formula, space group, case, method, remark, result
TaRuCoAl, P4mm, "(110) surface, 4.4 Å film", PBE, -, mean nearest-neighbour distance 2.485 angstrom; film thickness measured between the outermost atomic centers 2.403 angstrom; closest atom–atom distance 2.448 angstrom
trigonal Fe2PdCo3Ni3, P31m, -, PET-OMat-S (machine-learned potential), -, B_0 196 GPa
diamond (C), -, "substitutional Si, 1/32 substitution", r2SCAN, doubtful, substitution energy E_sub 3.74 eV
monoclinic ordered Ti0.75Zr0.25S2, P2/m, -, PBE+D3(BJ), -, average distance between Ti and its 6 nearest neighbours 2.427 angstrom
tetragonal ordered Sn0.25Ge0.75Se2, P-4, "Bi incorporated on the Ge sublattice (site 1 of 2), 1/6 substitution", r2SCAN, doubtful, net spin magnetic moment per cell 0.333 Bohr magnetons; maximum atom-resolved spin moment 0.076 Bohr magnetons
orthorhombic Na2Se3, Cmc21, -, PET-MAD-S 1.6 (machine-learned potential), without LO-TO splitting, highest optical phonon frequency at Γ 254 cm-1
zinc-blende SiC, -, "(110) facet, H-terminated 10.8 Å slab", r2SCAN, -, CBM depth below vacuum 3.12 eV
monoclinic MgCdZnO3, Cm, -, PBEsol, -, lattice parameter a 11.10 angstrom; cell parameter along the b axis 3.322 angstrom; unit-cell parameter c 4.722 angstrom